Crystal & Theory & Hf-N separation at the saddle point for the dissociating bond [angstrom] & Magnitude of the imaginary frequency at the transition state in the rigid-slab approximation [cm⁻¹] & net atomic Bader charges summed over the adsorbate in the transition state [e] & ZPE correction to E$_a$,fwd [eV] \\
\hline
reaction Hf(HN(CH3)2)(N(CH3)2)2(NH)* → Hf(N(CH3)2)2(NH)* + HN(CH3)2* on Hf/N-terminated HfN(100) & rev-vdW-DF2 & 3.14 & 53 & -0.66 & -0.02 \\